Relaxed structures from a DFT study of Ni on In's site at the perfect screw dislocation in InP (F-43m)

They can include metastable forms and reference structures, such as a clean host or a free molecule. Learned potentials proposed many of the starting structures, and made any amorphous part.

The defect in the dipole's cell (In287NiP288, charge -1, net moment 2 μB), relaxed in r2SCAN:
576
Lattice="22.1075 -20.4519 2.0873 21.4886 20.4519 -2.0897 0 0 16.707" pbc="T T T"
In 31.318 10.631 -1.026
P 14.398 9.721 -0.793
P 28.894 9.834 -0.801
In 14.394 7.165 -0.703
P 26.505 6.365 -0.632
P 21.65 9.801 -0.571
In 16.805 10.59 -0.636
In 24.063 10.667 -0.616
P 16.802 13.147 -0.602
In 26.461 14.104 -0.639
P 19.254 6.374 -0.544
In 21.665 7.241 -0.527
P 24.052 13.229 -0.541
In 19.206 14.021 -0.51
In 19.291 3.819 -0.386
P 19.185 16.576 -0.346
In 21.583 17.46 -0.325
In 42.367 0.417 0.026
P 21.494 20.006 -0.025
In 6.022 0.498 0.107
In 31.125 0.534 0.099
P 26.759 -3.792 0.403
In 14.703 -3.075 0.412
P 5.917 3.037 0.416
In 37.397 3.744 0.449
In 29.159 -2.863 0.522
P 34.996 2.828 0.629
P 12.35 -4.049 0.737
In 8.326 3.851 0.679
In 12.285 -6.569 0.818
P 8.328 6.418 0.784
P 31.626 -7.211 0.862
In 32.546 7.219 0.92
P 10.747 9.781 1.022
P 32.55 9.785 1.028
In 10.746 7.216 1.133
P 9.838 -7.258 1.182
In 34.022 -6.365 1.24
P 30.11 6.487 1.244
P 33.984 -3.774 1.342
In 30.111 3.949 1.318
In 13.171 10.589 1.253
In 27.693 10.688 1.319
P 13.233 2.891 1.381
P 15.617 6.337 1.422
P 27.696 13.255 1.411
P 11.155 -0.614 1.521
In 18.03 7.2 1.528
In 25.301 7.24 1.46
P 18.019 9.759 1.468
P 25.285 9.81 1.451
In 20.429 10.629 1.518
In 15.577 14.001 1.472
P 4.943 -3.787 1.643
In 36.422 -3.031 1.639
In 7.342 -2.879 1.563
P 27.738 2.99 1.603
In 15.633 3.778 1.583
P 22.882 6.395 1.564
P 20.416 13.187 1.577
In 22.824 14.058 1.566
P 20.505 2.964 1.732
In 22.913 3.835 1.713
P 22.79 16.613 1.746
In 27.719 0.415 1.917
P 36.241 -0.485 1.977
In 13.465 0.382 2.005
In 20.628 0.418 2.043
P 18.225 -0.464 2.107
P 25.332 -0.421 2.054
In 38.678 0.384 2.089
In 2.382 0.456 2.083
P 7.238 -0.356 2.173
P 20.804 -17.486 2.405
In 23.204 -16.598 2.413
P 23.103 -3.836 2.387
In 18.292 -3.013 2.382
In 25.51 -2.95 2.436
P 15.89 -3.892 2.525
P 38.641 2.923 2.503
In 4.717 3.879 2.522
P 23.18 -14.043 2.564
In 18.322 -13.263 2.605
In 25.587 -13.171 2.644
In 20.733 -9.823 2.613
P 20.727 -7.267 2.558
In 23.135 -6.386 2.565
P 15.912 -14.141 2.71
P 18.324 -10.702 2.667
P 25.588 -10.612 2.67
P 28.003 -7.175 2.722
In 15.896 -6.448 2.664
P 30.463 -3.752 2.714
In 11.04 -3.022 2.697
In 27.996 -9.731 2.815
P 9.554 3.125 2.84
In 33.77 3.759 2.832
In 13.483 -9.861 2.885
P 13.491 -7.304 2.921
In 30.424 -6.319 2.911
P 33.778 6.332 2.952
In 9.487 0.588 3.089
In 31.254 0.56 3.081
In 31.329 10.663 3.154
P 35.281 -7.307 3.306
In 8.627 -6.339 3.314
P 11.983 6.35 3.275
P 31.342 3.099 3.373
In 11.991 3.778 3.394
In 28.906 7.28 3.379
P 14.38 9.762 3.39
P 28.908 9.844 3.388
P 8.665 -3.762 3.514
In 32.826 -3.012 3.534
In 14.395 7.198 3.478
In 16.797 10.605 3.541
In 26.46 14.092 3.529
P 19.248 6.353 3.632
P 26.5 6.42 3.56
In 21.659 7.228 3.644
P 21.649 9.789 3.602
In 24.063 10.651 3.552
P 16.786 13.165 3.575
P 24.053 13.213 3.629
P 37.675 -3.895 3.699
P 16.86 2.918 3.718
In 26.53 3.858 3.677
In 19.195 14.032 3.669
In 3.702 -2.952 3.778
In 40.073 -3.018 3.838
P 24.123 3 3.824
In 19.272 3.794 3.793
P 19.163 16.589 3.837
In 21.565 17.47 3.859
P 29.018 -0.363 4.043
P 39.991 -0.468 4.112
In 16.913 0.38 4.132
In 24.199 0.453 4.136
P 14.469 -0.487 4.249
P 3.534 -0.416 4.163
P 21.816 -0.442 4.16
In 35.235 0.376 4.227
In 42.383 0.418 4.163
In 5.907 0.456 4.249
P 21.459 20.017 4.165
P 24.424 -17.45 4.481
In 19.562 -16.652 4.515
P 19.502 -3.873 4.481
In 21.903 -2.987 4.457
In 19.521 -6.426 4.643
P 26.739 -3.784 4.582
In 14.639 -3.033 4.587
P 5.943 3.019 4.596
In 37.416 3.774 4.647
P 19.548 -14.093 4.678
P 26.8 -14.018 4.739
In 21.956 -13.211 4.659
P 21.953 -10.653 4.704
In 24.364 -9.776 4.746
P 17.116 -7.303 4.738
P 24.359 -7.219 4.674
In 29.138 -2.874 4.664
P 32.923 -0.606 4.7
In 14.703 -13.288 4.836
In 17.116 -9.86 4.77
In 26.769 -6.337 4.777
P 35.02 2.888 4.848
In 29.209 -13.165 4.926
P 14.712 -10.732 4.928
P 29.206 -10.611 4.92
P 12.197 -3.778 4.887
In 8.326 3.966 4.902
P 31.631 -7.245 5.047
In 12.232 -6.374 4.988
P 8.315 6.499 4.976
In 32.54 7.204 5.088
In 31.627 -9.801 5.158
P 10.746 9.8 5.209
P 32.546 9.773 5.198
In 10.752 7.236 5.311
P 9.834 -7.219 5.364
In 34.078 -6.56 5.409
P 30.127 6.401 5.434
P 34.139 -4.044 5.493
In 30.128 3.825 5.542
In 13.17 10.598 5.472
In 27.682 10.696 5.494
P 13.217 2.828 5.592
P 15.612 6.313 5.592
P 18.019 9.753 5.636
P 25.276 9.823 5.634
P 27.678 13.253 5.592
In 7.366 -2.926 5.714
P 22.873 6.401 5.743
In 18.024 7.19 5.702
In 25.284 7.261 5.655
In 20.43 10.626 5.69
P 20.422 13.187 5.744
In 15.575 13.993 5.67
In 22.833 14.06 5.735
P 4.953 -3.804 5.812
In 36.489 -3.075 5.815
P 27.715 3.029 5.797
In 15.621 3.746 5.77
P 20.503 2.963 5.907
In 22.907 3.845 5.895
P 22.805 16.619 5.909
In 9.464 0.551 6.042
In 27.828 0.491 6.127
P 18.203 -0.48 6.209
P 36.555 -0.536 6.181
P 25.422 -0.396 6.244
In 20.589 0.416 6.2
P 7.123 -0.417 6.3
In 38.886 0.398 6.271
In 2.365 0.455 6.295
In 13.368 0.345 6.438
In 18.273 -3.024 6.543
P 20.8 -17.488 6.574
In 23.2 -16.605 6.582
P 23.117 -3.825 6.577
In 25.522 -2.932 6.634
P 23.18 -14.049 6.738
P 20.734 -7.258 6.742
In 23.143 -6.379 6.748
P 15.875 -3.909 6.658
P 38.681 2.927 6.677
In 4.712 3.879 6.673
In 18.331 -13.249 6.786
In 25.587 -13.173 6.822
P 25.581 -10.617 6.847
In 20.739 -9.815 6.795
In 15.89 -6.464 6.824
P 15.924 -14.118 6.903
P 18.33 -10.69 6.853
P 27.986 -7.2 6.895
P 30.403 -3.787 6.861
In 13.477 -9.869 7.021
In 27.994 -9.756 6.987
P 13.477 -7.31 7.017
P 32.923 -0.604 6.974
P 9.544 2.987 6.969
In 33.724 3.772 7.038
In 30.399 -6.343 7.077
In 11.046 -3.129 7.13
P 33.764 6.343 7.135
In 31.321 10.638 7.33
P 11.97 6.342 7.445
In 8.607 -6.355 7.507
In 32.832 -3.119 7.453
In 11.943 3.775 7.545
In 28.896 7.285 7.525
P 35.27 -7.298 7.567
P 11.158 -0.612 7.611
P 31.336 2.973 7.617
P 14.399 9.72 7.562
P 28.897 9.841 7.553
P 8.616 -3.795 7.729
P 26.493 6.423 7.739
In 14.395 7.164 7.651
In 16.807 10.589 7.718
In 24.063 10.669 7.735
In 26.462 14.105 7.713
P 19.256 6.372 7.81
In 21.665 7.242 7.829
P 21.651 9.801 7.781
P 16.803 13.146 7.753
P 24.052 13.23 7.81
In 19.208 14.021 7.843
P 37.663 -3.906 7.926
In 3.719 -2.939 7.945
P 16.892 2.931 7.902
In 26.517 3.863 7.899
In 40.058 -3.023 8.037
P 24.11 3.001 8.003
In 19.292 3.818 7.973
P 19.185 16.575 8.008
In 21.583 17.459 8.028
In 35.128 0.338 8.144
P 3.62 -0.399 8.338
P 21.782 -0.433 8.329
P 28.903 -0.398 8.318
In 17.119 0.404 8.317
In 24.182 0.452 8.297
P 21.494 20.006 8.33
P 14.782 -0.532 8.406
P 39.985 -0.479 8.374
In 42.368 0.418 8.381
In 6.022 0.498 8.46
In 21.885 -2.979 8.634
In 31.251 0.541 8.603
P 24.416 -17.447 8.659
In 19.586 -16.634 8.695
P 19.48 -3.863 8.654
In 21.966 -13.207 8.834
In 19.509 -6.419 8.821
P 26.749 -3.794 8.767
In 14.706 -3.074 8.768
P 5.917 3.037 8.77
In 37.403 3.745 8.804
P 19.56 -14.081 8.855
P 26.804 -14.015 8.917
P 21.959 -10.651 8.882
In 17.103 -9.851 8.95
In 24.368 -9.776 8.926
P 17.1 -7.291 8.917
P 24.36 -7.221 8.855
In 29.159 -2.901 8.875
In 14.69 -13.265 9.018
In 26.769 -6.343 8.955
P 35.006 2.823 8.987
In 8.327 3.852 9.032
In 29.206 -13.139 9.137
P 14.687 -10.698 9.106
P 29.211 -10.585 9.111
P 12.352 -4.047 9.091
P 8.329 6.419 9.138
P 31.616 -7.193 9.233
In 12.287 -6.566 9.173
In 31.634 -9.764 9.343
In 32.548 7.222 9.275
P 10.746 9.785 9.376
P 32.552 9.788 9.383
P 9.839 -7.252 9.536
In 10.746 7.219 9.486
In 34.02 -6.361 9.597
P 30.112 6.494 9.603
In 13.171 10.592 9.607
P 33.976 -3.77 9.702
P 13.234 2.891 9.734
In 30.112 3.956 9.679
In 27.694 10.694 9.674
P 15.619 6.337 9.775
In 25.289 7.268 9.839
P 18.021 9.759 9.821
P 25.281 9.831 9.812
P 27.697 13.26 9.765
In 15.578 14.002 9.825
In 7.343 -2.878 9.917
P 11.155 -0.613 9.874
In 15.634 3.777 9.938
P 22.878 6.401 9.922
In 18.031 7.199 9.883
In 20.43 10.629 9.872
P 20.418 13.187 9.93
In 22.825 14.058 9.92
P 4.944 -3.786 9.996
In 36.417 -3.031 9.996
P 27.734 3.018 9.977
P 20.505 2.963 10.092
In 22.911 3.841 10.088
P 22.791 16.613 10.098
P 36.241 -0.485 10.333
P 25.339 -0.406 10.43
In 13.466 0.382 10.359
In 20.635 0.42 10.436
In 38.679 0.384 10.444
In 2.382 0.456 10.437
In 27.72 0.458 10.415
P 18.23 -0.462 10.474
P 7.238 -0.356 10.526
P 23.104 -3.831 10.746
In 18.294 -3.012 10.742
P 20.805 -17.485 10.759
In 23.205 -16.597 10.767
In 25.508 -2.937 10.809
P 23.181 -14.042 10.919
P 20.728 -7.264 10.912
In 23.135 -6.38 10.922
P 15.892 -3.892 10.881
P 38.644 2.924 10.859
In 4.717 3.88 10.875
In 18.324 -13.261 10.96
In 25.588 -13.168 10.999
P 18.325 -10.7 11.022
P 25.589 -10.608 11.027
In 20.734 -9.821 10.968
In 15.898 -6.447 11.02
P 15.914 -14.14 11.066
P 28 -7.165 11.081
P 30.421 -3.696 11.104
In 11.041 -3.021 11.051
In 13.485 -9.859 11.24
In 27.997 -9.723 11.17
P 9.554 3.125 11.193
In 33.77 3.757 11.183
P 13.492 -7.303 11.276
In 30.408 -6.277 11.276
P 33.777 6.331 11.306
In 9.488 0.589 11.441
In 31.329 10.663 11.509
In 31.15 0.589 11.591
P 11.984 6.349 11.626
P 35.28 -7.304 11.66
In 8.628 -6.336 11.67
P 31.339 3.128 11.745
In 11.991 3.777 11.746
In 28.9 7.286 11.738
P 14.382 9.763 11.741
P 28.907 9.849 11.742
In 14.396 7.199 11.831
P 8.665 -3.759 11.868
In 32.811 -2.999 11.889
P 26.499 6.423 11.92
In 16.798 10.605 11.894
In 24.059 10.659 11.915
P 16.788 13.165 11.928
In 26.46 14.094 11.884
P 19.247 6.355 11.987
In 21.657 7.232 12.004
P 21.648 9.792 11.958
P 24.052 13.219 11.986
In 19.197 14.032 12.022
P 37.674 -3.895 12.055
In 3.703 -2.951 12.131
P 16.859 2.918 12.073
In 26.547 3.86 12.086
In 40.072 -3.018 12.192
P 24.132 3 12.179
In 19.272 3.796 12.151
P 19.164 16.589 12.189
In 21.566 17.469 12.212
P 39.989 -0.468 12.467
P 3.534 -0.416 12.516
P 21.873 -0.426 12.533
In 16.91 0.381 12.491
In 42.382 0.418 12.517
P 21.459 20.017 12.518
P 14.467 -0.487 12.604
P 28.896 -0.204 12.632
In 35.23 0.383 12.577
In 5.907 0.456 12.602
In 24.287 0.457 12.572
P 24.424 -17.45 12.835
P 19.513 -3.866 12.837
In 21.915 -2.972 12.823
In 19.565 -16.65 12.87
P 26.744 -3.764 12.943
In 14.639 -3.033 12.942
P 5.943 3.019 12.949
P 19.55 -14.091 13.032
In 21.957 -13.207 13.013
P 24.363 -7.209 13.029
In 19.527 -6.419 13
In 37.418 3.777 13
P 26.801 -14.017 13.092
P 21.956 -10.649 13.058
In 17.118 -9.857 13.125
In 24.366 -9.767 13.101
P 17.122 -7.3 13.093
In 26.77 -6.314 13.135
In 29.104 -2.745 13.057
P 32.918 -0.599 13.07
In 14.702 -13.287 13.19
P 12.197 -3.778 13.241
P 35.021 2.892 13.201
In 29.209 -13.163 13.279
P 14.713 -10.731 13.283
P 29.207 -10.608 13.273
In 12.232 -6.374 13.342
In 8.326 3.966 13.254
P 8.315 6.499 13.328
P 31.626 -7.233 13.396
In 32.521 7.185 13.441
In 31.625 -9.791 13.508
P 10.748 9.797 13.553
P 32.54 9.759 13.55
P 9.834 -7.219 13.719
In 10.754 7.235 13.661
In 34.074 -6.553 13.76
P 34.132 -4.036 13.842
P 30.106 6.378 13.785
In 13.17 10.6 13.823
In 27.681 10.696 13.849
P 13.216 2.828 13.945
In 30.037 3.792 13.892
P 15.61 6.314 13.945
P 27.677 13.253 13.947
In 25.288 7.256 14.015
P 18.018 9.754 13.99
P 25.276 9.821 13.992
In 20.429 10.627 14.046
In 15.576 13.993 14.02
In 7.366 -2.925 14.068
P 27.698 2.788 14.101
In 15.619 3.748 14.123
P 22.874 6.401 14.097
In 18.022 7.192 14.056
P 20.422 13.188 14.099
In 22.831 14.063 14.092
P 4.953 -3.802 14.166
In 36.483 -3.074 14.168
In 22.914 3.842 14.245
P 20.505 2.964 14.26
P 22.805 16.621 14.264
In 9.463 0.551 14.395
P 36.544 -0.533 14.535
P 18.211 -0.478 14.562
P 25.696 -0.289 14.598
In 20.602 0.414 14.551
In 38.879 0.398 14.624
In 2.365 0.455 14.649
Ni 27.862 0.542 14.564
P 7.123 -0.417 14.653
In 13.363 0.345 14.79
P 20.801 -17.489 14.928
In 23.2 -16.604 14.936
P 23.16 -3.79 14.93
In 18.276 -3.022 14.896
P 15.877 -3.91 15.011
In 25.562 -2.827 14.985
P 38.679 2.927 15.031
In 4.712 3.878 15.026
P 23.181 -14.048 15.092
In 18.333 -13.244 15.14
In 20.745 -9.803 15.148
P 20.75 -7.244 15.096
In 23.16 -6.348 15.101
In 25.588 -13.171 15.175
P 18.336 -10.684 15.206
P 25.582 -10.615 15.2
P 27.987 -7.197 15.246
In 15.889 -6.465 15.178
P 30.393 -3.776 15.213
P 15.925 -14.115 15.257
In 27.994 -9.752 15.34
P 32.92 -0.61 15.328
P 9.543 2.987 15.322
In 13.471 -9.875 15.375
P 13.476 -7.314 15.371
In 30.396 -6.329 15.427
In 33.712 3.769 15.382
In 11.044 -3.129 15.483
P 33.759 6.339 15.487
In 32.818 -3.128 15.809
P 11.969 6.342 15.798
P 35.271 -7.297 15.915
In 8.606 -6.356 15.861
P 31.317 2.986 15.947
In 11.942 3.776 15.898
In 28.888 7.277 15.871
P 11.155 -0.613 15.965
P 8.615 -3.796 16.083
In 26.554 3.778 16.169
P 37.665 -3.905 16.275
In 3.719 -2.939 16.299
P 16.89 2.933 16.254
P 24.119 2.992 16.347
In 40.06 -3.023 16.389
P 28.793 -0.427 16.474
In 35.121 0.343 16.501
In 24.248 0.435 16.571
P 39.984 -0.479 16.725
P 3.62 -0.399 16.691
P 21.823 -0.428 16.664
In 17.113 0.404 16.662
P 14.778 -0.532 16.756
P 24.415 -17.447 17.013
In 19.585 -16.634 17.048
P 19.488 -3.86 17.005
In 21.894 -2.973 16.974
P 19.56 -14.081 17.208
In 21.965 -13.206 17.187
P 21.96 -10.65 17.234
P 24.364 -7.219 17.206
In 19.513 -6.416 17.171
P 26.804 -14.016 17.27
In 17.103 -9.851 17.302
In 24.368 -9.773 17.277
P 17.102 -7.29 17.27
In 26.772 -6.336 17.305
In 14.685 -13.266 17.369
In 29.206 -13.141 17.489
P 14.686 -10.699 17.459
P 29.212 -10.588 17.462
In 31.638 -9.776 17.69
